Simulation summary

Formula & Symmetry & System & Theory & V/N [Å^3/atom] \\
\hline
Hf2Si2SO7 & Cm & - & PBE & 12.6 \\
CoCuSi₄ & R3̄m & under biaxial strain of +4.5% in the (0001) plane & BLYP & 15.5 \\
Cd4Hg2SeS5 & P3m1 & +4.5% biaxial strain in the (11-20) plane & Stillinger-Weber (force field) & 26.9 \\
CoCu2Ni & Cm & - & SevenNet-l3i5 (machine-learned potential) & 11.3 \\